crystal	symmetry	method	result
HfZrTiNi4As4	Pm	r2SCAN	formation energy -0.8 eV per atom
CuPdPt14	No. 38	r2SCAN	electron occupation of the 4d subshell per palladium atom 9.3; DOS-weighted average of E − E_F over occupied Pd 4d states -2.85 eV; electron occupation of the 5d subshell per platinum atom 8.9; DOS-weighted average of E − E_F over occupied Pt 5d states -3.38 eV; electron occupation of the 3d subshell per copper atom 9.8; DOS-weighted average of E − E_F over occupied Cu 3d states -2.00 eV
Fe3V13	No. 38	r2SCAN	cell volume per atom 13 A^3/atom
Ga2In2Sn	No. 127	r2SCAN	ratio of absorption cross-section to particle volume for a small sphere suspended in water at wavelengths of 400 to 700 nm 4.2 μm²/μm³; ratio of absorption cross-section to particle volume for a small sphere suspended in water at wavelengths of 700 to 1350 nm 1.1 μm²/μm³
Al6Ca4CrO16	No. 82	r2SCAN shifted to the HSE06 gap	n(0) 1.65; electronic dielectric constant 2.73; optical constant n at 589 nm 1.68; Δn(λ → ∞) 0.001; birefringence Δn at 589 nm 0.002; Abbe's number 31
ReBrCl3	C2/m	r2SCAN+rVV10 shifted to the HSE06 gap	n(0) 2.40; electronic dielectric constant 5.77; optical constant n at 589 nm 2.69; Δn(λ → ∞) 0.419; birefringence Δn at 589 nm 0.664; optical absorption edge at 1 μm⁻¹ (direct transitions only) 2.45 eV
La2O6PdPt	No. 12	r2SCAN shifted to the HSE06 gap	n(0) 2.44; electronic dielectric constant 5.97; optical constant n at 589 nm 2.58; Δn(λ → ∞) 0.116; birefringence Δn at 589 nm 0.161; optical absorption edge at 1 μm⁻¹ (direct transitions only) 3.12 eV
ZrCo6Zn6	Immm	r2SCAN	density of states at the Fermi energy 0.39 per eV per atom
CdFrLiTe2	No. 119	r2SCAN+rVV10 shifted to the HSE06 gap	calculated absorption edge offset above E_g 0.04 eV; optical absorption edge at 10 μm⁻¹ (direct transitions only) 3.17 eV; absorption coefficient at 589 nm from direct transitions 0.00 per μm; ideal solar cell efficiency η (thickness L = 0.5 μm, direct absorption) 15.8 %
AlGaSrZn2	No. 44	r2SCAN	imaginary part of the interband dielectric function at 0.5 eV 29; imaginary part of the interband dielectric function at 0.75 eV 21; imaginary part of the interband dielectric function at 1 eV 17; imaginary part of the interband dielectric function at 1.25 eV 15; imaginary part of the interband dielectric function at 1.5 eV 16; imaginary part of the interband dielectric function at 2 eV 19
Ni3Si	I4/mmm	r2SCAN	PDOS(E_F) of nickel 3d orbitals per eV per atom of Ni 1.16; PDOS(E_F) of silicon 3p orbitals per eV per atom of Si 0.27
rhombohedral calcium uranate	-	r2SCAN	m_e* in the ab plane 2.7 m_0
Ag3BiF8	No. 3	HSE06	calculated direct band gap 0.57 eV
ordered Ta1.5Nb1.5Rh	No. 25	r2SCAN	elastic constant C44 78.2 GPa; elastic constant C55 80.8 GPa; elastic constant C66 79.9 GPa
Mn5NiRh4	No. 123	r2SCAN	cell volume per atom 14 A^3/atom
LaPuNI2Br	C2/m	HSE06	calculated direct band gap 2.03 eV
C2H14CuF8N2O4V2	No. 2	r2SCAN+U+rVV10	magnetic moment 0.0 μ_B/atom
GeSTh	No. 139	r2SCAN	imaginary part of the interband dielectric function at 3 eV 12; imaginary part of the interband dielectric function at 5 eV 12
BaCoO5Yb2	No. 62	r2SCAN+U	average volume of barium atoms by Bader partitioning 22.3 Å^3; average volume of ytterbium atoms by Bader partitioning 11.9 Å^3; average volume of cobalt atoms by Bader partitioning 9.6 Å^3; average volume of oxygen atoms by Bader partitioning 12.9 Å^3
CoPt3Bi8	P2/m	r2SCAN+rVV10	⟨q_Bader⟩(Co) -0.20 e; ⟨q_Bader⟩(Pt) -0.86 e; ⟨q_Bader⟩(Bi) 0.35 e
K3O6Pm2Pr	No. 12	r2SCAN	E(VB) − E(VB−1) 0.00 eV
ScTaRu2	P4/mmm	r2SCAN	elastic constant C11 411 GPa; elastic constant C12 116 GPa; elastic constant C13 105 GPa; elastic constant C33 356 GPa; elastic constant C44 89.7 GPa; elastic constant C66 90.7 GPa
F8H2PdRb	No. 2	r2SCAN shifted to the HSE06 gap	n(589 nm) at 19° from the a axis 0.51; n (λ = 589 nm, E at 42° to b) 0.66; index of refraction at 589 nm for light polarized perpendicular to the ab-plane 1.67
I6In2LiSc	No. 146	r2SCAN+rVV10	electron occupation of the 3d subshell per scandium atom 1.6; electron occupation of the 5s subshell per indium atom 2.0; In 5s-band center vs. VBM (occupied states) -2.59 eV; electron occupation of the 5p subshell per indium atom 0.9; electron occupation of the 5p subshell per iodine atom 5.4; I 5p-band center vs. VBM (occupied states) -2.01 eV